Calculated properties

| crystal | space group | system | theory | remark | result |
|---|---|---|---|---|---|
| Fe6Ga | R-3m | (0001) surface, 17.1 Å film | r²SCAN | doubtful | spin polarisation near the Fermi level -21.30 % |
| ZnCuNiRh | F-43m, #216 | (110)-oriented surface, 4.1 Å film | vdW-DF-cx | doubtful: the smearing may have much effect on the result | spin polarisation near the Fermi level -38.80 %; highest spin magnetic moment among all atomic sites 0.377 μB |
| Ti4Ir2Co4NiPtAl4 | I-42m | - | N12 | - | spin polarisation near the Fermi level 12.12 %; highest spin magnetic moment among all atomic sites 0.781 μB; enthalpy of mixing ΔH<sub>mix</sub> from the P-4m2 end members Ti<sub>2</sub>IrCo<sub>2</sub>PtAl<sub>2</sub> and Ti<sub>2</sub>IrCo<sub>2</sub>NiAl<sub>2</sub> 1.338 meV atom⁻¹ |
| IrHgCl<sub>6</sub> | C2, #5 | 2D slab, 1 layer | rev-vdW-DF2 | - | spin polarisation near the Fermi level -65.67 %; highest spin magnetic moment among all atomic sites 0.555 μB |
| Cr<sub>6</sub>ScGe<sub>6</sub> | P6/mmm, #191 | (10-11)-oriented surface, 7.6 Å film | BEEF-vdW | doubtful | spin polarisation near the Fermi level 1.58 %; highest spin magnetic moment among all atomic sites 2.720 μB |
| PtMn | P4/mmm | Nb substituting for Mn, 1 in 16 | HSE06 | - | spin polarisation near the Fermi level -12.66 %; total spin moment per cell 3.804 μB; highest spin magnetic moment among all atomic sites 4.298 μB |
| TiMg<sub>7</sub>H<sub>16</sub> | Fm-3m, #225 | neutral native Ti interstitial (Ti<sub>i</sub>), 24-atom cell | LAK | doubtful | spin polarisation near the Fermi level -32.27 % |
| Ni<sub>2</sub>Ti<sub>4</sub>O | Fd-3m, #227 | - | GGA-PBEsol | doubtful: the cells may be in different spin or electronic states, so their differences needn't come from the stated change | spin polarisation near the Fermi level 1.64 %; highest spin magnetic moment among all atomic sites 0.052 μB |
| NdP<sub>5</sub> | P2<sub>1</sub>/m, #11 | (001)-oriented surface, 10.4 Å film | GGA-PBEsol | doubtful: the run may have ended in a false, metastable or unconverged electronic or spin state | spin polarisation near the Fermi level 88.36 % |
| Ni<sub>7</sub>Pd | Fm-3m, #225 | Cd atom occupying a Pd lattice site (Cd<sub>Pd</sub>), 1 in 4 | HSE06 | doubtful: the average over energy may be far from the value at the Fermi level itself, and can even change the other way | spin polarisation near the Fermi level -52.81 % |
| SnVS<sub>4</sub> | P2/c, #13 | - | rVV10 | doubtful: differences from other cells or methods may come from unequal k-meshes, smearings or other settings | spin polarisation near the Fermi level 64.47 % |
| Ni<sub>14</sub>VGe | P4/mmm, #123 | neutral Ni vacancy (Vac<sub>Ni</sub>) (site 3 of 5), 32-atom cell | r²SCAN | doubtful | spin polarisation near the Fermi level -60.63 %; total spin moment per cell 12.21 μB; highest spin magnetic moment among all atomic sites 0.967 μB |
| MnTi<sub>2</sub>Te<sub>6</sub> | - | As atom occupying a Te lattice site (As<sub>Te</sub>) (next to 2 Mn and 1 Ti) in a sheet, 1 in 18 | mBEEF | doubtful | spin polarisation near the Fermi level 34.99 %; total spin moment per cell 9.639 μB |
| AlRu<sub>4</sub>Ta<sub>3</sub> | R-3m, #166 | Mn atom occupying a Ta lattice site (Mn<sub>Ta</sub>) (8-fold site), 1 in 12 | r2SCAN+rVV10 | doubtful | spin polarisation near the Fermi level 8.64 %; total spin moment per cell 4.504 μB |
| Cu<sub>2</sub>Ag<sub>3</sub>Co | P3m1, #156 | (11-20)-oriented surface, 6.8 Å film | GGA-PBEsol | doubtful | spin polarisation near the Fermi level -46.45 % |
| VK<sub>2</sub>Br<sub>6</sub> | - | (111)-oriented slab, about 12 Å thick (on the ordered crystal's own axes) | r²SCAN | - | spin polarisation near the Fermi level 99.93 %; highest spin magnetic moment among all atomic sites 1.165 μB |